{"formula": "Bi2TiHf3P2", "sg": "P3m1", "xc": "PBEsol+DMFT", "maximum dynamically screened moment of a d shell in the paramagnetic state [μB]": 0.075, "largest instantaneous d-shell magnetic moment [μB]": 1.645, "quasiparticle mass enhancement 1/Z": 1.057}
{"formula": "Pd2LiSi", "sg": "Fm-3m", "xc": "PBEsol+DMFT", "maximum dynamically screened moment of a d shell in the paramagnetic state [μB]": 0.016, "largest instantaneous d-shell magnetic moment [μB]": 0.688, "quasiparticle mass enhancement 1/Z": 1.017}
{"formula": "A15 V3As", "sg": "Pm-3n", "xc": "PBEsol+DMFT", "maximum dynamically screened moment of a d shell in the paramagnetic state [μB]": 0.086, "largest instantaneous d-shell magnetic moment [μB]": 1.856, "quasiparticle mass enhancement 1/Z": 1.256}
{"formula": "FeTi4S4", "sg": "I4/m", "xc": "PBEsol+DMFT", "maximum dynamically screened moment of a d shell in the paramagnetic state [μB]": 1.969, "largest instantaneous d-shell magnetic moment [μB]": 2.311}
{"formula": "AuPtRhY", "sg": "Pmmm", "xc": "PBEsol+DMFT", "maximum dynamically screened moment of a d shell in the paramagnetic state [μB]": 0.144, "largest instantaneous d-shell magnetic moment [μB]": 1.175, "quasiparticle mass enhancement 1/Z": 1.137}
{"formula": "MoGe", "sg": "P213", "xc": "PBEsol+DMFT", "maximum dynamically screened moment of a d shell in the paramagnetic state [μB]": 0.159, "largest instantaneous d-shell magnetic moment [μB]": 1.765, "quasiparticle mass enhancement 1/Z": 1.138}
{"formula": "ZrV3Ru4", "sg": "P4/mmm", "xc": "PBEsol+DMFT", "maximum dynamically screened moment of a d shell in the paramagnetic state [μB]": 1.026, "largest instantaneous d-shell magnetic moment [μB]": 2.108, "quasiparticle mass enhancement 1/Z": 1.511}
{"formula": "Ti4ZnAlN2", "sg": "P-6m2", "xc": "PBEsol+DMFT", "maximum dynamically screened moment of a d shell in the paramagnetic state [μB]": 0.079, "largest instantaneous d-shell magnetic moment [μB]": 1.568, "quasiparticle mass enhancement 1/Z": 1.181}
{"formula": "V3W5", "sg": "Im-3m", "xc": "PBEsol+DMFT", "maximum dynamically screened moment of a d shell in the paramagnetic state [μB]": 0.080, "largest instantaneous d-shell magnetic moment [μB]": 1.780, "quasiparticle mass enhancement 1/Z": 1.091}
{"formula": "Heusler TiCo2Al", "sg": "Fm-3m", "case": "+1% uniaxial strain along [110]", "xc": "PBEsol+DMFT", "maximum dynamically screened moment of a d shell in the paramagnetic state [μB]": 0.358, "largest instantaneous d-shell magnetic moment [μB]": 1.582, "quasiparticle mass enhancement 1/Z": 1.682}
{"formula": "AlNiLa", "sg": "C2/m", "xc": "PBEsol+DMFT", "maximum dynamically screened moment of a d shell in the paramagnetic state [μB]": 0.034, "largest instantaneous d-shell magnetic moment [μB]": 0.990, "quasiparticle mass enhancement 1/Z": 1.091}
{"formula": "CoTeI", "sg": "Pmmn", "case": "uniaxial [100] strain of +2.4%", "xc": "PBEsol+DMFT", "maximum dynamically screened moment of a d shell in the paramagnetic state [μB]": 0.199, "largest instantaneous d-shell magnetic moment [μB]": 1.364, "quasiparticle mass enhancement 1/Z": 1.530}
{"formula": "rock-salt NbC", "sg": "Fm-3m", "xc": "PBEsol+DMFT", "maximum dynamically screened moment of a d shell in the paramagnetic state [μB]": 0.079, "largest instantaneous d-shell magnetic moment [μB]": 1.654, "quasiparticle mass enhancement 1/Z": 1.058}
{"formula": "Ta2Ti2CrVC6", "sg": "C2", "xc": "PBEsol+DMFT", "maximum dynamically screened moment of a d shell in the paramagnetic state [μB]": 0.987, "largest instantaneous d-shell magnetic moment [μB]": 2.155, "quasiparticle mass enhancement 1/Z": 1.574}
{"formula": "TiSnTe", "sg": "P4/nmm", "xc": "PBEsol+DMFT", "maximum dynamically screened moment of a d shell in the paramagnetic state [μB]": 0.169, "largest instantaneous d-shell magnetic moment [μB]": 1.656, "quasiparticle mass enhancement 1/Z": 1.225}
{"formula": "WV4Zr", "sg": "F-43m", "case": "9 GPa", "xc": "PBEsol+DMFT", "maximum dynamically screened moment of a d shell in the paramagnetic state [μB]": 0.199, "largest instantaneous d-shell magnetic moment [μB]": 1.862, "quasiparticle mass enhancement 1/Z": 1.177}
{"formula": "TiMnRhGe", "sg": "F-43m", "xc": "PBEsol+DMFT", "maximum dynamically screened moment of a d shell in the paramagnetic state [μB]": 0.084, "largest instantaneous d-shell magnetic moment [μB]": 1.805}
{"formula": "SnVO4", "sg": "I41md", "xc": "PBEsol+DMFT", "maximum dynamically screened moment of a d shell in the paramagnetic state [μB]": 1.000, "largest instantaneous d-shell magnetic moment [μB]": 1.529}
{"formula": "NbAl2", "sg": "Cmmm", "xc": "PBEsol+DMFT", "maximum dynamically screened moment of a d shell in the paramagnetic state [μB]": 0.103, "largest instantaneous d-shell magnetic moment [μB]": 1.720, "quasiparticle mass enhancement 1/Z": 1.095}
{"formula": "antiperovskite InCo3N", "xc": "PBEsol+DMFT", "maximum dynamically screened moment of a d shell in the paramagnetic state [μB]": 0.554, "largest instantaneous d-shell magnetic moment [μB]": 1.496, "quasiparticle mass enhancement 1/Z": 2.161}
{"formula": "Co2AlRu3Cu2", "sg": "I4mm", "xc": "PBEsol+DMFT", "maximum dynamically screened moment of a d shell in the paramagnetic state [μB]": 0.581, "largest instantaneous d-shell magnetic moment [μB]": 1.581, "quasiparticle mass enhancement 1/Z": 1.592}
{"formula": "Al2Ti", "sg": "Cmcm", "case": "cell parameters taken from MoAl2", "xc": "PBEsol+DMFT", "maximum dynamically screened moment of a d shell in the paramagnetic state [μB]": 0.192, "largest instantaneous d-shell magnetic moment [μB]": 1.669, "quasiparticle mass enhancement 1/Z": 1.162}
{"formula": "δ′-niobium nitride", "xc": "PBEsol+DMFT", "maximum dynamically screened moment of a d shell in the paramagnetic state [μB]": 0.000, "largest instantaneous d-shell magnetic moment [μB]": 1.565, "quasiparticle mass enhancement 1/Z": 1.074}
{"formula": "ordered W0.25Mo0.75", "sg": "Immm", "xc": "PBEsol+DMFT", "maximum dynamically screened moment of a d shell in the paramagnetic state [μB]": 0.076, "largest instantaneous d-shell magnetic moment [μB]": 1.744, "quasiparticle mass enhancement 1/Z": 1.076}
{"formula": "Hf2ZrTiN4", "sg": "Pmmm", "xc": "PBEsol+DMFT", "maximum dynamically screened moment of a d shell in the paramagnetic state [μB]": 0.145, "largest instantaneous d-shell magnetic moment [μB]": 1.441, "quasiparticle mass enhancement 1/Z": 1.111}
{"formula": "lithium niobite (LiNbO2)", "case": "biaxial ε∥ = +1.6%, (11-20) plane", "xc": "PBEsol+DMFT", "maximum dynamically screened moment of a d shell in the paramagnetic state [μB]": 0.000, "largest instantaneous d-shell magnetic moment [μB]": 1.512}
{"formula": "BiInNb6", "sg": "Pm-3", "xc": "PBEsol+DMFT", "maximum dynamically screened moment of a d shell in the paramagnetic state [μB]": 0.169, "largest instantaneous d-shell magnetic moment [μB]": 1.750, "quasiparticle mass enhancement 1/Z": 1.135}
{"formula": "γ′-Ni3Al", "sg": "Pm-3m", "case": "+1.2% biaxial strain in the (110) plane", "xc": "PBEsol+DMFT", "maximum dynamically screened moment of a d shell in the paramagnetic state [μB]": 0.157, "largest instantaneous d-shell magnetic moment [μB]": 1.002, "quasiparticle mass enhancement 1/Z": 1.680}
{"formula": "BaRu2BGe2", "sg": "P4/mmm", "xc": "PBEsol+DMFT", "maximum dynamically screened moment of a d shell in the paramagnetic state [μB]": 0.040, "largest instantaneous d-shell magnetic moment [μB]": 1.436, "quasiparticle mass enhancement 1/Z": 1.052}
{"formula": "TiSiO4", "sg": "I41/a", "case": "on the lattice of ZrSiO4", "xc": "PBEsol+DMFT", "maximum dynamically screened moment of a d shell in the paramagnetic state [μB]": 0.026, "largest instantaneous d-shell magnetic moment [μB]": 1.143}
{"formula": "MoLi2NaF6", "sg": "R-3", "case": "uniaxial [0001] strain of +3%", "xc": "PBEsol+DMFT", "maximum dynamically screened moment of a d shell in the paramagnetic state [μB]": 2.879, "largest instantaneous d-shell magnetic moment [μB]": 2.971}
{"formula": "AlAuTi", "sg": "Cmcm", "xc": "PBEsol+DMFT", "maximum dynamically screened moment of a d shell in the paramagnetic state [μB]": 0.435, "largest instantaneous d-shell magnetic moment [μB]": 1.712, "quasiparticle mass enhancement 1/Z": 1.348}